DFT results

crystal; symmetry; case; theory; net magnetization [μ_B/atom]
Fe2Na2OSe2; I4/mmm, tetragonal; up-up-down-down spin configuration; GAM; 0.0